DFT results

| Compound | System | Functional | Remark | Result |
|---|---|---|---|---|
| two-atom system of uncharged Si and Pd in free space | lowest electronic state found, head-on collision, by centre-of-mass energy | scalar-relativistic LDA | not checked against measurements | distance of closest approach (at 1000 eV) 0.530 Å; distance of closest approach (at 3000 eV) 0.3604 Å |
| two-atom system of uncharged Lu and Ir in free space | lowest electronic state found, head-on collision, by centre-of-mass energy | scalar-relativistic MP2 | not checked against measurements; lacks spin-orbit coupling, which matters here; less sure, as one determinant describes the pair poorly; far from CCSD(T), as second order isn't enough | distance of closest approach (at 10 eV) 1.546 Å; distance of closest approach (at 30 eV) 1.401 Å |
| two-atom system of uncharged Li and Ne in free space | lowest electronic state found, head-on collision, by centre-of-mass energy | scalar-relativistic MP2 | not checked against measurements | distance of closest approach (at 1 eV) 1.466 Å; distance of closest approach (at 3 eV) 1.230 Å; distance of closest approach (at 10 eV) 0.991 Å; distance of closest approach (at 30 eV) 0.777 Å; distance of closest approach (at 100 eV) 0.527 Å; distance of closest approach (at 300 eV) 0.3118 Å |
| an isolated pair of neutral F and Se atoms | lowest electronic state found, head-on collision, by centre-of-mass energy | scalar-relativistic LDA | not checked against measurements | distance of closest approach (at 1000 eV) 0.4236 Å; distance of closest approach (at 3000 eV) 0.2768 Å |
| two-atom system of uncharged Be and C in free space | lowest electronic state found, head-on collision, by centre-of-mass energy | scalar-relativistic r²SCAN | not checked against measurements | distance of closest approach (at 1000 eV) 0.1582 Å; distance of closest approach (at 3000 eV) 0.0754 Å |
| two-atom system of uncharged Sc and Cu in free space | lowest electronic state found, head-on collision, by centre-of-mass energy | scalar-relativistic MP2 | not checked against measurements | distance of closest approach (at 1 eV) 1.813 Å; distance of closest approach (at 3 eV) 1.665 Å; distance of closest approach (at 300 eV) 0.709 Å; distance of closest approach (at 1000 eV) 0.514 Å; distance of closest approach (at 3000 eV) 0.349 Å |
| two-atom system of uncharged Ca and Hf in free space | lowest electronic state found, head-on collision, by centre-of-mass energy | scalar-relativistic MP2 | not checked against measurements | distance of closest approach (at 300 eV) 0.835 Å; distance of closest approach (at 1000 eV) 0.604 Å |
| an isolated pair of neutral Cr and La atoms | lowest electronic state found, head-on collision, by centre-of-mass energy | scalar-relativistic CCSD(T) | not checked against measurements | distance of closest approach (at 1 eV) 1.846 Å; distance of closest approach (at 30 eV) 1.339 Å; distance of closest approach (at 100 eV) 1.082 Å; distance of closest approach (at 300 eV) 0.855 Å; distance of closest approach (at 1000 eV) 0.616 Å; distance of closest approach (at 3000 eV) 0.4424 Å |
| an isolated pair of neutral He and Ar atoms | lowest electronic state found, head-on collision, by centre-of-mass energy | scalar-relativistic MP2 | the same calculation in r2SCAN missed its lab check on noble gases' repulsion below 80 eV | distance of closest approach (at 1 eV) 1.872 Å; distance of closest approach (at 3 eV) 1.576 Å; distance of closest approach (at 10 eV) 1.226 Å; distance of closest approach (at 30 eV) 0.864 Å; distance of closest approach (at 100 eV) 0.548 Å; distance of closest approach (at 300 eV) 0.359 Å |
| two-atom system of uncharged Cr and Co in free space | lowest electronic state found, head-on collision, by centre-of-mass energy | scalar-relativistic Hartree-Fock | not checked against measurements | distance of closest approach (at 3 eV) 1.947 Å; distance of closest approach (at 10 eV) 1.547 Å; distance of closest approach (at 30 eV) 1.188 Å; distance of closest approach (at 100 eV) 0.912 Å; distance of closest approach (at 300 eV) 0.701 Å; distance of closest approach (at 1000 eV) 0.513 Å |
| two-atom system of uncharged Be and Xe in free space | lowest electronic state found, head-on collision, by centre-of-mass energy | scalar-relativistic r²SCAN | not checked against measurements | distance of closest approach (at 1 eV) 2.389 Å; distance of closest approach (at 3 eV) 1.938 Å; distance of closest approach (at 10 eV) 1.528 Å; distance of closest approach (at 30 eV) 1.204 Å; distance of closest approach (at 100 eV) 0.857 Å; distance of closest approach (at 300 eV) 0.605 Å |
| an isolated pair of neutral Te and Ba atoms | lowest electronic state found, head-on collision, by centre-of-mass energy | scalar-relativistic CCSD(T) | not checked against measurements | distance of closest approach (at 1000 eV) 0.752 Å; distance of closest approach (at 3000 eV) 0.538 Å |
| two-atom system of uncharged Cr and Ga in free space | lowest electronic state found, head-on collision, by centre-of-mass energy | scalar-relativistic CCSD(T) | not checked against measurements | distance of closest approach (at 3000 eV) 0.3742 Å |
| two-atom system of uncharged Ir and Pb in free space | lowest electronic state found, head-on collision, by centre-of-mass energy | scalar-relativistic Hartree-Fock | not checked against measurements | distance of closest approach (at 300 eV) 1.053 Å; distance of closest approach (at 1000 eV) 0.798 Å; distance of closest approach (at 3000 eV) 0.599 Å |
| two-atom system of uncharged Br and Sr in free space | lowest electronic state found, head-on collision, by centre-of-mass energy | scalar-relativistic Hartree-Fock | not checked against measurements | distance of closest approach (at 1000 eV) 0.625 Å; distance of closest approach (at 3000 eV) 0.4425 Å |
| two-atom system of uncharged Na and S in free space | lowest electronic state found, head-on collision, by centre-of-mass energy | scalar-relativistic MP2 | not checked against measurements | distance of closest approach (at 1 eV) 1.748 Å; distance of closest approach (at 3 eV) 1.628 Å; distance of closest approach (at 10 eV) 1.388 Å; distance of closest approach (at 30 eV) 1.085 Å; distance of closest approach (at 100 eV) 0.798 Å; distance of closest approach (at 300 eV) 0.590 Å |
| two-atom system of uncharged Ge and Pd in free space | lowest electronic state found, head-on collision, by centre-of-mass energy | scalar-relativistic ωB97M-V | not checked against measurements | distance of closest approach (at 1 eV) 1.774 Å; distance of closest approach (at 3 eV) 1.694 Å; distance of closest approach (at 10 eV) 1.541 Å; distance of closest approach (at 30 eV) 1.346 Å; distance of closest approach (at 100 eV) 1.104 Å; distance of closest approach (at 300 eV) 0.869 Å |
| two-atom system of uncharged Al and Zr in free space | lowest electronic state found, head-on collision, by centre-of-mass energy | scalar-relativistic r²SCAN | not checked against measurements; r2SCAN's free Zr atom has a configuration that isn't the lowest in CCSD(T) | distance of closest approach (at 1 eV) 1.968 Å; distance of closest approach (at 3 eV) 1.816 Å; distance of closest approach (at 10 eV) 1.568 Å; distance of closest approach (at 30 eV) 1.305 Å; distance of closest approach (at 100 eV) 1.015 Å |
| an isolated pair of neutral Pd and W atoms | lowest electronic state found, head-on collision, by centre-of-mass energy | scalar-relativistic CCSD(T) | not checked against measurements | distance of closest approach (at 300 eV) 0.952 Å; distance of closest approach (at 1000 eV) 0.725 Å; distance of closest approach (at 3000 eV) 0.534 Å |
| two-atom system of uncharged Cl and Ti in free space | lowest electronic state found, head-on collision, by centre-of-mass energy | scalar-relativistic ωB97M-V | not checked against measurements | distance of closest approach (at 1 eV) 1.640 Å; distance of closest approach (at 3 eV) 1.575 Å; distance of closest approach (at 10 eV) 1.428 Å; distance of closest approach (at 30 eV) 1.215 Å; distance of closest approach (at 100 eV) 0.933 Å; distance of closest approach (at 300 eV) 0.708 Å |
| two-atom system of uncharged Ti and Hg in free space | lowest electronic state found, head-on collision, by centre-of-mass energy | scalar-relativistic r²SCAN | not checked against measurements; r2SCAN's free Ti atom has a configuration that isn't the lowest in CCSD(T) | distance of closest approach (at 1 eV) 2.181 Å; distance of closest approach (at 3 eV) 1.986 Å; distance of closest approach (at 10 eV) 1.708 Å; distance of closest approach (at 30 eV) 1.428 Å; distance of closest approach (at 100 eV) 1.124 Å |
| two-atom system of uncharged S and Ar in free space | lowest electronic state found, head-on collision, by centre-of-mass energy | scalar-relativistic ωB97M-V | not checked against measurements | distance of closest approach (at 1 eV) 2.261 Å; distance of closest approach (at 3 eV) 1.752 Å; distance of closest approach (at 10 eV) 1.465 Å; distance of closest approach (at 30 eV) 1.221 Å; distance of closest approach (at 100 eV) 0.957 Å; distance of closest approach (at 300 eV) 0.685 Å |
| two-atom system of uncharged Ti and Sb in free space | lowest electronic state found, head-on collision, by centre-of-mass energy | scalar-relativistic ωB97M-V | not checked against measurements | distance of closest approach (at 1000 eV) 0.609 Å; distance of closest approach (at 3000 eV) 0.4228 Å |
| two-atom system of uncharged P and Ar in free space | lowest electronic state found, head-on collision, by centre-of-mass energy | scalar-relativistic ωB97M-V | not checked against measurements | distance of closest approach (at 1000 eV) 0.4337 Å; distance of closest approach (at 3000 eV) 0.2697 Å |
| two-atom system of uncharged O and Sb in free space | lowest electronic state found, head-on collision, by centre-of-mass energy | scalar-relativistic CCSD(T) | not checked against measurements | distance of closest approach (at 1000 eV) 0.4706 Å; distance of closest approach (at 3000 eV) 0.3035 Å |
| two-atom system of uncharged V and Tl in free space | lowest electronic state found, head-on collision, by centre-of-mass energy | scalar-relativistic LDA | not checked against measurements | distance of closest approach (at 300 eV) 0.883 Å; distance of closest approach (at 1000 eV) 0.650 Å; distance of closest approach (at 3000 eV) 0.4655 Å |
| an isolated pair of neutral Fe and Sn atoms | lowest electronic state found, head-on collision, by centre-of-mass energy | scalar-relativistic LDA | not checked against measurements | distance of closest approach (at 1 eV) 1.795 Å; distance of closest approach (at 3 eV) 1.721 Å; distance of closest approach (at 10 eV) 1.563 Å; distance of closest approach (at 30 eV) 1.352 Å; distance of closest approach (at 100 eV) 1.095 Å; distance of closest approach (at 300 eV) 0.847 Å |
| two-atom system of uncharged Hf and Pb in free space | lowest electronic state found, head-on collision, by centre-of-mass energy | scalar-relativistic r²SCAN | not checked against measurements; lacks spin-orbit coupling, which matters here | distance of closest approach (at 1 eV) 2.125 Å; distance of closest approach (at 3 eV) 2.023 Å; distance of closest approach (at 10 eV) 1.824 Å; distance of closest approach (at 30 eV) 1.580 Å; distance of closest approach (at 100 eV) 1.285 Å |
| two-atom system of uncharged Kr and Te in free space | lowest electronic state found, head-on collision, by centre-of-mass energy | scalar-relativistic CCSD(T) | not checked against measurements | distance of closest approach (at 1 eV) 2.682 Å; distance of closest approach (at 3 eV) 2.185 Å; distance of closest approach (at 10 eV) 1.845 Å; distance of closest approach (at 30 eV) 1.552 Å; distance of closest approach (at 100 eV) 1.225 Å; distance of closest approach (at 300 eV) 0.944 Å |
| an isolated pair of neutral Xe and La atoms | lowest electronic state found, head-on collision, by centre-of-mass energy | scalar-relativistic PBE0 | not checked against measurements | distance of closest approach (at 1 eV) 2.708 Å; distance of closest approach (at 3 eV) 2.419 Å; distance of closest approach (at 10 eV) 2.069 Å; distance of closest approach (at 30 eV) 1.738 Å; distance of closest approach (at 100 eV) 1.367 Å; distance of closest approach (at 300 eV) 1.038 Å |
| two-atom system of uncharged Ru and Cs in free space | lowest electronic state found, head-on collision, by centre-of-mass energy | scalar-relativistic r²SCAN | not checked against measurements | distance of closest approach (at 1 eV) 2.014 Å; distance of closest approach (at 3 eV) 1.897 Å; distance of closest approach (at 10 eV) 1.712 Å; distance of closest approach (at 30 eV) 1.495 Å; distance of closest approach (at 100 eV) 1.226 Å; distance of closest approach (at 300 eV) 0.978 Å |
| an isolated pair of neutral Ir and Hg atoms | lowest electronic state found, head-on collision, by centre-of-mass energy | scalar-relativistic LDA | not checked against measurements; lacks spin-orbit coupling, which matters here | distance of closest approach (at 1 eV) 2.062 Å; distance of closest approach (at 3 eV) 1.954 Å; distance of closest approach (at 10 eV) 1.769 Å; distance of closest approach (at 30 eV) 1.546 Å; distance of closest approach (at 100 eV) 1.276 Å |